Computed values

| compound | symmetry | system | theory | result |
|---|---|---|---|---|
| Tl2InGaTe4 | I-42m | (100) surface | r2SCAN+rVV10 | specific surface energy 0.31 J m-2 |
| Ba₁₁Ga₉C₆₀ | Amm2 | - | r2SCAN+rVV10 | ΔE_f -0.16 eV per atom |
| LiInO₂ | R3̄m | - | hybrid DFT (HSE06) | cell volume per atom 10.9 Å^3/atom |
| Na₂ReN₃ | Cmc2₁ | - | hybrid DFT (HSE06) | calculated lowest direct bandgap 2.85 eV; calculated electronic band gap E_g with SOC included 2.56 eV |